Calculated properties

When the CeAuSb₂ (100) surface (P4/nmm) (slab thickness = 6.6 Å) is calculated with DFT-PBEsol, the E_vac − E_F is 3.98 eV.